Calculated properties

Crystal  System  Theory  Remark  Atomic spin population (Voronoi partitioning) [electrons]
Si  substitutional yttrium, charge 0, spin 1/2, about C1 symmetry, nucleus: Y with 6 Si at 2.70 to 3.31 Å, part of the defect, 2.8 Å from the atom with the most spin  r2SCAN on HSE06 geometries  sensitive to the k-mesh  0.049